| formula | symmetry | functional | result |
|---|---|---|---|
| monoclinic ordered NiSb1.5As0.5 | Pm | r2SCAN | unscreened Drude plasma energy 4.56 eV; smallest eigenvalue of the unscreened plasma frequency tensor 3.98 eV; lowest volume plasmon energy E_p 17.71 eV; percentage of solar radiation absorbed by an opaque slab 40 %; light transmittance τ_v of a 10 nm layer 13 %; width of the photon-energy range with hyperbolic dispersion 0.00 eV |
| rhombohedral TiYN2 | R-3m | r2SCAN | Bader volume averaged over Y sites 12.3 Å3; Bader volume averaged over Ti sites 8.3 Å3; Bader volume averaged over N sites 13.2 Å3 |